{"compound": "Zn4LaCd", "space_group": "P4/mmm", "method": "SCAN", "density of states within about 0.2 eV of the Fermi level [states/eV per atom]": 0.377}
{"compound": "NbTaN", "space_group": "#129", "method": "BLYP", "density of states within about 0.2 eV of the Fermi level [states/eV per atom]": 0.577}